DFT results

| formula | system | method | remark | Bader charge of Ge [e] | net spin moment [μB] |
|---|---|---|---|---|---|
| germanium interstitial in amorphous SiOCN with 11% hydrogen | charge state +2, ground-state site in each structural model, averaged over models | DFT-r2SCAN | the glass is a bond-switching model | 1.27 | 0.0 |